Calculated properties

PET-OMat-S (machine-learned potential) predicts that a substitutional Sn impurity at the In site (Sn$_\text{In}$) (site 1 of 3) in In$_8$PdY$_2$ [No. 123] (on 1 of 24 sublattice sites) has an energy of substitution of -0.2 eV.